First-principles data

[r2SCAN meta-GGA] PbSe [Cmcm] (remark: without LO-TO splitting): highest-frequency Γ mode without LO–TO splitting = 141 cm-1
[r2SCAN+rVV10] Ba4OI3Cl3 [P63mc] (remark: without LO-TO splitting): highest-frequency Γ mode without LO–TO splitting = 315 cm-1
[r2SCAN+rVV10] Li3LuF6 [R3] (remark: without LO-TO splitting): highest-frequency Γ mode without LO–TO splitting = 479 cm-1
[r2SCAN meta-GGA] CsRbHfF6 [F-43m] (remark: without LO-TO splitting): highest-frequency Γ mode without LO–TO splitting = 589 cm-1